## LaY2Ag4Sn4 (Immm)
r2SCAN results
mean Bader charge on lanthanum atoms: 1.45 e
mean Bader charge on yttrium atoms: 1.67 e
mean Bader charge on silver atoms: -0.51 e
mean Bader charge on tin atoms: -0.69 e

## SrIrPdIn₂ (#129)
r2SCAN results
mean Bader charge on strontium atoms: 1.44 e
mean Bader charge on iridium atoms: -1.47 e
mean Bader charge on palladium atoms: -0.75 e
mean Bader charge on indium atoms: 0.39 e

## BiGaO₂S (#99)
r2SCAN results
K0: 108 GPa

## ReSi2O3(PO4)3 (P-1)
r2SCAN results
nearest-neighbour P–O distance: 1.50 angstrom
nearest-neighbour Si–O distance: 1.59 angstrom
nearest-neighbour Re–O distance: 1.69 angstrom

## LiMgPdSb (F-43m)
r2SCAN results
remark: metallic, and in good metals electrons carry most of the heat
B/G ratio: 3.38
P-wave velocity VP: 4.20 km/s
transverse speed of sound: 1.94 km/s
average speed of sound: 2.18 km/s
Debye characteristic temperature: 252 K
theoretical minimum κL: 0.67 W/(m·K)

## Ac(OH)2Br (P21/m)
r2SCAN results
average volume per atom: 15.5 Å3/atom

## TmRh₂Ge₂ (#139)
r2SCAN results
ħω_p (intraband, unscreened): 4.20 eV
smallest principal Drude plasma energy ħω_p: 3.53 eV
lowest plasmon energy: 15.46 eV
negative of the ratio of the real to the imaginary part of the permittivity at 633 nm: 0.05
total solar absorptance of an opaque surface: 44 %
visible transmittance T_vis at a film thickness of 10 nm: 29 %

## Ba₂ZnBi₂ (#36)
r2SCAN+rVV10 results
VB1–VB2 splitting: 0.11 eV

## Fe₂Co (#164)
r2SCAN results
logarithmic derivative of the magnetic moment with respect to volume: 0.46
bulk modulus B: 197 GPa

## Ta₂RuPdSn₂ (#122)
r2SCAN results
Eg (r2SCAN, no SOC): 0.92 eV

## Cs₆AlAs₃ (#11)
r2SCAN+rVV10 results
formation energy per atom: -0.64 eV/atom

## PdPt₇Ge₂Bi₂ (#139)
r2SCAN results
N(EF): 0.50 per eV per atom